When a TlBi2Cl7(10-1) slab (space group No. 2) (top layer Cl, then Cl and 3 Cl, from the bulk band edges) is calculated with hybrid DFT (HSE06), the ionisation energy is 7.9 eV. We ran hybrid DFT (HSE06) on the (010) surface of In3AsSe2S (space group Pmn21) (ending in InAs over InS, from the bulk band edges) and found that its ionisation energy is 5.1 eV. When an YAg3P2S8(100) slab (space group No. 15) (top layer S, then Ag, S and S, from the bulk band edges) is calculated with hybrid DFT (HSE06), the ionisation energy is 6.5 eV. We ran DFT (r2SCAN) on a ScCrS3(0001) slab (space group No. 148) (top layer Cr, then 3 S, from the bulk band edges) and found that its ionisation energy is 7.3 eV. We ran DFT (r2SCAN) on the (100) surface of La2CuSbS5 (space group Ima2) (ending in half a plane of LaSbS over 2 S, from the bulk band edges) and found that its ionisation energy is 4.8 eV. We ran hybrid DFT (HSE06) on an InGeS3(2-1-15) slab (space group No. 162) (top layer 0.5 S (out of InGeS3), then Ge0.5S1.5 (out of InGeS3), InGe0.5S1.5 (out of InGeS3), InGeS2.5 (out of InGeS3) and InGeS3, from the bulk band edges) and found that its ionisation energy is 7.2 eV. When a Ca2MnWO6(010) slab (space group No. 14) (top layer O, then O, from the bulk band edges) is calculated with r²SCAN+U, the ionisation energy is 5.5 eV. We ran r²SCAN+rVV10 on an Ag2Al2Te3S(110) slab (space group No. 5) (top layer Te, then Al, Te and Al, from the bulk band edges) and found that its ionisation energy is 5.7 eV. We ran hybrid DFT (HSE06) on the (101) surface of Ba4YSbO8 (space group Cmmm) (ending in O over Ba4YSbO6, from the bulk band edges) and found that its ionisation energy is 4.7 eV. When a C7H9Cl4Hg2NO(-111) slab (space group No. 2) (top layer H, then H and H, from the bulk band edges) is calculated with r²SCAN+rVV10, the ionisation energy is 6.9 eV. When an ordered K0.75Li0.25Si(101) slab (space group No. 62) (top layer 2 K, then K, from the bulk band edges) is calculated with hybrid DFT (HSE06), the ionisation energy is 3.0 eV. We ran hybrid DFT (HSE06) on the (10-1) surface of Cu2InAlSeS3 (space group P1) (ending in S over Al, from the bulk band edges) and found that its ionisation energy is 6.3 eV. When an olivine-type Mg2SiS4(201) slab (top layer S, then a half-occupied layer of Mg, MgS and S, from the bulk band edges) is calculated with hybrid DFT (HSE06), the ionisation energy is 6.9 eV. When a Bi6IrO12(10-11) slab (space group No. 148) (top layer a half-occupied layer of BiO, then a half-occupied layer of O, a half-occupied layer of O, a half-occupied layer of BiO and BiO, from the bulk band edges) is calculated with hybrid DFT (HSE06), the ionisation energy is 5.7 eV. When a Sr3YFeO6(11-20) slab (space group No. 167) (top layer 2 Sr, then 2 O, from the bulk band edges) is calculated with hybrid DFT (HSE06), the ionisation energy is 4.1 eV. We ran r²SCAN+rVV10 on an Ag2SnSiTe4(001) slab (space group No. 42) (top layer a half-occupied layer of Ag, then 2 Te, from the bulk band edges) and found that its ionisation energy is 4.9 eV. When an ordered Mg0.5Cd0.5Te(001) slab (space group No. 38) (top layer a half-occupied layer of Mg, then Te, from the bulk band edges) is calculated with hybrid DFT (HSE06), the ionisation energy is 6.4 eV. We ran DFT (r2SCAN) on a CaP4(100) slab (space group No. 14) (top layer a half-occupied layer of Ca, then P, from the bulk band edges) and found that its ionisation energy is 3.3 eV. We ran DFT (r2SCAN) on a CdGa4P4S(01-120) slab (space group No. 160) (top layer S, then CdGa4P4, from the bulk band edges) and found that its ionisation energy is 5.6 eV. When a CaYAuTe3(10-1) slab (space group No. 11) (top layer Ca, then Te, from the bulk band edges) is calculated with r²SCAN+rVV10, the ionisation energy is 3.9 eV. We ran hybrid DFT (HSE06) on the (10-11) surface of Ba2SrO3 (space group P-3m1) (ending in half a plane of Ba over O and Ba, from the bulk band edges) and found that its ionisation energy is 3.5 eV. When a LaAsO3(001) slab (space group No. 11) (top layer O, then As, from the bulk band edges) is calculated with hybrid DFT (HSE06), the ionisation energy is 5.9 eV. When a chalcopyrite In0.5Al0.5As(001) slab (top layer a half-occupied layer of InAl, then 2 As, from the bulk band edges) is calculated with r²SCAN+rVV10, the ionisation energy is 5.1 eV. We ran r²SCAN+rVV10 on a RbNaS(001) slab (space group No. 129) (top layer Rb, then S, from the bulk band edges) and found that its ionisation energy is 3.0 eV.